Crystal  Symmetry  Functional  Remark  Result
Rb3Tl3CdBr8  R-3m  r2SCAN+rVV10  -  electric field gradient (EFG) Vzz at rubidium nuclei 2.86 ×10²¹ V/m²; EFG asymmetry parameter η at the Rb site 0.60; absolute value of the nuclear quadrupole coupling constant of rubidium 9.24 MHz; frequency of the uppermost Rb NQR line 4.90 MHz; electric field gradient (EFG) Vzz at thallium nuclei 5.89 ×10²¹ V/m²; EFG asymmetry parameter η at the Tl site 0.70
GePt₂SiSr  P4/nmm, no. 129  r²SCAN  metallic, and in good metals electrons carry most of the heat  bulk modulus divided by modulus of rigidity 3.19; longitudinal elastic wave velocity (vl) 4.13 km s⁻¹; transverse sound velocity 1.94 km s⁻¹; Debye-averaged speed of sound 2.19 km s⁻¹; T_Debye 244 K; minimum lattice thermal conductivity 0.63 W/m·K
Br₈Cs₂NbRb  P2/m, no. 10  HSE06  -  computed Eg^dir 1.16 eV; computed band gap with SOC 1.07 eV
La2PdGe3  Pmm2  r²SCAN  -  La 5d partial density of states at the Fermi level per eV per La atom 0.48; La 4f partial density of states at the Fermi level per eV per La atom 0.059; Pd 4d partial density of states at the Fermi level per eV per Pd atom 0.13; Ge 4s partial density of states at the Fermi level per eV per Ge atom 0.031; Ge 4p partial density of states at the Fermi level per eV per Ge atom 0.17
CCoSi₂WY₂  Cm, no. 8  r²SCAN  -  Fermi-level density of states 0.59 per eV per atom
F₆GaKMg  Imma, no. 74  r2SCAN + SOC  -  valence-band spin-splitting energy 0.00 meV; valence-band spin-splitting coefficient α 0.00 eV Å; SOC-induced conduction-band spin splitting 0.00 meV; k-linear conduction-band spin-splitting coefficient 0.00 eV Å
AlB₂O₆Sc  R-3, no. 148  r²SCAN  -  VB1–VB2 splitting 0.00 eV
Sb₄V₃  C2/m, no. 12  r²SCAN  -  net magnetization 0.00 μB/atom
InF  P63/m  r2SCAN+rVV10 shifted to the HSE06 gap  -  refractive index at 589 nm (E ⊥ c) 2.93; real part of the refractive index for E ∥ c at 589 nm 5.22
AsB₂Ru₅Ta₂  P4/mbm, no. 127  r²SCAN  -  Fermi-level density of states 0.28 per eV per atom
Br₆NpRb₂Tl  P2₁/c, no. 14  r2SCAN+U  -  average Bader volume per Rb atom 30.6 Å3; average Bader volume per Tl atom 33.4 Å3; average Bader volume per Np atom 22.1 Å3; average Bader volume per Br atom 45.0 Å3
Ca₆Mg₅Sr  Cmmm, no. 65  r²SCAN  -  11 component of the elastic stiffness tensor in Voigt notation 45.9 GPa; 12 component of the elastic stiffness tensor in Voigt notation 2.5 GPa; 13 component of the elastic stiffness tensor in Voigt notation 21.5 GPa; 22 component of the elastic stiffness tensor in Voigt notation 42.9 GPa; 23 component of the elastic stiffness tensor in Voigt notation 21.0 GPa; 33 component of the elastic stiffness tensor in Voigt notation 25.6 GPa
CuFS  P-1, no. 2  r²SCAN  -  mean Bader charge on copper atoms 0.98 e; mean Bader charge on sulfur atoms -0.25 e; mean Bader charge on fluorine atoms -0.74 e
AlO₂Ti₄Zn  P-6m2, no. 187  r²SCAN  -  average Bader volume per Ti atom 11.1 Å3; average Bader volume per Zn atom 18.7 Å3; average Bader volume per Al atom 19.1 Å3; average Bader volume per O atom 10.1 Å3
Br₁₀NaPu₄  I4/m, no. 87  r2SCAN+rVV10  -  N(EF) with SOC 0.94 per eV per atom
Sr3Rh2Ga9  Immm  r²SCAN  -  average Bader volume per Sr atom 18.6 Å3; average Bader volume per Rh atom 22.4 Å3; average Bader volume per Ga atom 20.4 Å3